- Ta₄C₃N (Pm3̄m, cubic): r2SCAN meta-GGA longitudinal wave velocity of the polycrystalline aggregate 6.599 km/s, transverse sound velocity vt of the polycrystalline aggregate 3.867 km/s, θD from elastic constants 573.5 K
- cubic perovskite TlCaF₃, using the CsCaF₃ cell parameters: PET-OMat-S (machine-learned potential) longitudinal wave velocity of the polycrystalline aggregate 3.615 km/s, transverse sound velocity vt of the polycrystalline aggregate 2.011 km/s, θD from elastic constants 248.8 K
- RuCuAl (F4̄3m, cubic): PET-OMat-S (machine-learned potential) longitudinal wave velocity of the polycrystalline aggregate 4.829 km/s, transverse sound velocity vt of the polycrystalline aggregate 1.214 km/s, θD from elastic constants 166.6 K
- MnCo₂Ge (Fm3̄m, cubic): PET-OMat-S (machine-learned potential) longitudinal wave velocity of the polycrystalline aggregate 6.089 km/s, transverse sound velocity vt of the polycrystalline aggregate 3.225 km/s, θD from elastic constants 471.4 K
- Ru₂FePb (Fm3̄m, cubic): SevenNet-l3i5 (machine-learned potential) longitudinal wave velocity of the polycrystalline aggregate 4.011 km/s, transverse sound velocity vt of the polycrystalline aggregate 1.722 km/s, θD from elastic constants 232.3 K
- cubic perovskite CaMoO3 (Pm-3m): PET-MAD-S 1.6 (machine-learned potential) longitudinal wave velocity of the polycrystalline aggregate 7.314 km/s, transverse sound velocity vt of the polycrystalline aggregate 3.447 km/s, θD from elastic constants 503.0 K
- Zn₄TeO₇ (F4̄3m, cubic): DFT-LDA longitudinal wave velocity of the polycrystalline aggregate 6.063 km/s, transverse sound velocity vt of the polycrystalline aggregate 2.509 km/s, θD from elastic constants 361.5 K
- ordered Si₀.₅Sn₀.₅ (F4̄3m, cubic): DFT (PBEsol) longitudinal wave velocity of the polycrystalline aggregate 4.983 km/s, transverse sound velocity vt of the polycrystalline aggregate 2.904 km/s, θD from elastic constants 319.8 K
- SrNbO₃ (Pm3̄m, cubic), using the SrFeO₃ cell parameters: DFT (PBE) longitudinal wave velocity of the polycrystalline aggregate 8.785 km/s, transverse sound velocity vt of the polycrystalline aggregate 4.365 km/s, θD from elastic constants 647.6 K
- Ba₃PbO (Pm3̄m, cubic), using the Sr₃PbO cell parameters: CHGNet 0.3.0 (machine-learned potential) longitudinal wave velocity of the polycrystalline aggregate 3.515 km/s, transverse sound velocity vt of the polycrystalline aggregate 1.544 km/s, θD from elastic constants 170.0 K
- wurtzite SiGe (P63mc): DFT (PBE) longitudinal wave velocity of the polycrystalline aggregate 6.251 km/s, transverse sound velocity vt of the polycrystalline aggregate 3.836 km/s, θD from elastic constants 449.2 K
- WO₂ (Pa3̄, cubic): PET-OMat-S (machine-learned potential) longitudinal wave velocity of the polycrystalline aggregate 5.846 km/s, transverse sound velocity vt of the polycrystalline aggregate 2.610 km/s, θD from elastic constants 389.1 K